First-principles data

[HSE06] theta-Al2O3, H-Hf pair (H_i–Hf_Al), charge +1, spin 1/2, on the Al site with 6 O at a mean 1.93 Å, about Cs symmetry, nucleus: Hf with 6 O at 2.02 to 2.22 Å and 1 H at 2.48 Å, part of the defect, 2.48 Å from the atom with the most spin (remark: this charge is never the stable one): Voronoi atomic spin population ρ = 0.185 electrons, s contribution to the site's PAW-sphere spin magnetisation = 0.004 electrons, PAW-sphere p spin population of the atom = 0.005 electrons, atomic d spin population ρd (PAW sphere) = 0.161 electrons
[r2SCAN+rVV10] a free-standing (100) film of 6 cation layers cut from polar orthorhombic (Pca21) HfO2, polar axis c, with 1 × (O replaced by NH) on each face per 25 Å² cell (remark: not checked against measurements; the bare film is only metastable): total-energy change per substitution of NH for O on the bare film, with uptake of NH3 and release of H2O (negative when energetically favoured) = 1.013 eV
[DD-r2SCAN] diamond (C), S-O pair (S_C–O_C), most stable configuration of each charge state: trace of the relaxation volume tensor for q = +2, EF at the VBM = 10.2 Å3, V_rel (q = +2, EF = CBM) = 11.9 Å3, rate of change of the formation energy with equibiaxial tensile strain in (001), charge +2, Fermi level at the top of the valence band = -531 meV/%, strain derivative of the defect formation energy for uniaxial stress along [110] (tensile strain positive), charge state +2, EF at the VBM, minimum over defect orientations = -361 meV/%, upper limit over orientations of the formation energy vs. tensile strain slope, uniaxial stress along [110], charge +2, Fermi energy at the valence band edge = -164 meV/%
[DD-PBE0 on HSE06 geometries] hexagonal GaN, Pt on the Ga site (Pt_Ga), charge -1, spin 1, about C3v symmetry, nucleus: Pt with 4 N at 2.09 to 2.18 Å, part of the defect and with the most spin (remark: transition-metal guests' couplings missed their lab check; much of the isotropic part may be the PAW potential's error; the orbital term is left out, and may be large): isotropic ¹⁹⁵Pt hyperfine coupling constant A_iso = -550 MHz
[optB86b-vdW on r2SCAN geometries] RhAl (space group Pm-3m), Cu on Rh's site (remark: not checked against measurements): defect formation energy of dissolved Cu, chemical potentials fixed by bulk Cu and bulk Rh = 2.02 eV
[r2SCAN] amorphous InGaO_x (In/Ga = 2/1), O atom (bonded to 3 In; 2.94 Å from the defect) at an O vacancy (charge 0; the missing O was bonded to 2 In and 1 Ga; nearest metals In at 1.6 Å, Ga at 1.7 Å, In at 2.6 Å, In at 3.3 Å and In at 3.6 Å) (remark: such values missed their lab check; a learned potential made the glass): ¹⁷O quadrupole coupling constant (C_Q) = 5.61 MHz, EFG tensor asymmetry = 0.41
[ωB97M-V/SMD//B3LYP-D4] Si–N bond rupture upon H3PO4 attack on the silicon nitride model compound Si(NH2)3-NH2 in aqueous media, 6 additional explicit water molecules, 1 M etchant, associative mechanism (remark: this method missed its lab check): ΔEel(separated reactants → reactant complex) = -90.6 kJ/mol, electronic energy of TS1 (Si–O bond formation and H transfer) relative to the separated reactants = -57.1 kJ/mol, Eel(adduct intermediate) − Eel(separated reactants) = -174.8 kJ/mol, relative electronic energy of TS2 (Si-N scission, separated reactants as zero) = -110.4 kJ/mol, Eel(product complex) − Eel(separated reactants) = -197.2 kJ/mol
[r2SCAN on HSE06 geometries] wurtzite AlN (space group P63mc), Zr-Y pair (Zr_Al–Y_Al), charge 0, spin 1/2, about Cs symmetry, nucleus: Y with 5 N at 2.16 to 2.93 Å, part of the defect, 3.15 Å from the atom with the most spin (remark: hardly checked against measurements for such a metal; the isotropic part lacks core polarization): ⁸⁹Y Fermi contact coupling a_iso = 3.61 MHz, axial component b of the ⁸⁹Y hyperfine tensor (where A∥ = a + 2b) = -2.48 MHz
[harmonic transition-state theory on optB88-vdW//rev-vdW-DF2] reaction MoCp2Cl2* → MoCp2Cl* + Cl* on Mo(110) precovered with 11.4 O per nm², slab cell with a surface area of 1.75 nm² (remark: the same calculation in rev-vdW-DF2 missed its lab check on clean surfaces' barriers; the layer has a lower arrangement that the search missed; the barrier may be far too high, as the path may not begin at the reactant's lowest pose; the layer rearranges into a higher form than its reference, and a lower one may exist; any barrier to entering the layer is left out; no saddle was found on the path; may be too fast, as any rise to the separated fragments isn't counted): log10 of the reactive sticking coefficient at 300 °C, neglecting site blocking by the layer = 0.0
[r2SCAN] cubic InP (space group F-43m), Si-O pair (Si_In–O_P), charge +2, Cs symmetry, local vibrational mode: the 5th highest of 7 found about its light atoms, in a phonon gap (remark: the defect has a further local mode, which wasn't calculated): kinetic energy distribution (KED) fraction for one phosphorus atom 2.40 Å from the defect's silicon = 0.50, fractional contribution of the defect's oxygen atom to the kinetic energy of the mode = 0.12, fraction of the mode's kinetic energy on a P atom 2.32 Å from the defect's Si atom (larger fraction of 2 such atoms) = 0.09, lesser of the fractional contributions to the mode kinetic energy from the 2 P neighbours 2.32 Å away from the Si of the defect = 0.08, fractional contribution of the defect's silicon atom to the kinetic energy of the mode = 0.04
[LAK on r2SCAN geometries] In-Ga-Zn oxide (amorphous, 5:1:6 metal atomic ratio), In atom (bonded to 5 O; 3.62 Å from the defect) at an O vacancy holding one H (charge +1; as H on metal; the missing O was bonded to 2 In and 1 Ga; nearest metals Ga at 1.8 Å, In at 2.5 Å, In at 2.5 Å, Zn at 3.2 Å and In at 3.6 Å) (remark: such values missed their lab check, which had only other elements; a learned potential made the glass): C_Q(¹¹⁵In) = 356 MHz
[RPBE] an O vacancy near the interface of amorphous SiO2 on monolayer MoS2, 3.2 Å into the amorphous SiO2 from interface 1, total charge 0, reaction: Si-Si + H2O → Si-OH + H-Si (remark: one path at one site in one model; an end point may not be fully relaxed; may include a change elsewhere in the stack; not checked against measurements): Ea,rev = 2.33 eV
[HSE06 band edges on the r2SCAN+rVV10 line-up] (0001)-oriented wurtzite AlN between short-circuited titanium-terminated TiN(111) electrodes, 8 cation planes thick, rock-salt TiN strained to fit the film, abrupt single-domain model, with 1 N added for each outermost cation at its top interface, polarized away from the top interface (remark: this method missed its lab check; an electrode reconstructed): φBn at the interface where P points from the electrode into the film = 3.94 eV, electron barrier Φe at the interface with positive bound polarization charge = 2.73 eV, p-type Schottky barrier with polarisation pointing away from the interface = 1.70 eV, depth of the valence-band maximum below the electrode Fermi level (P toward the interface) = 2.90 eV
[r2SCAN] Pd2Al3 (space group P-3m1), D513 structure, in shear on (10-11) along [-12-10], other stresses relaxed (remark: the indices depend on the axes' setting, which may be turned 180° about c from the usual one; past the first instability in r2SCAN): lowest phonon frequency at 24.5% shear strain (small-supercell wavevectors, translational modes excluded, negative if imaginary) = -0.81 THz
[r2SCAN+rVV10//rev-vdW-DF2] H loss from cyclic C(CHCH2)CCCHCH* to cyclic C(CHCH)CCCHCH* and adsorbed H on Al-terminated NiAl(100) (remark: the same calculation in rev-vdW-DF2 missed its lab check): forward activation barrier from the adsorbed reactant = 0.83 eV
[r2SCAN+rVV10] zinc-blende GaSb, Pb on the Ga site (Pb_Ga): N_unpaired (q = +1) = 0.0, N_unpaired (q = 0) = 1, on-site magnetic moment of Pb in the 0 charge state, integrated over the PAW sphere = 0.05 Bohr magnetons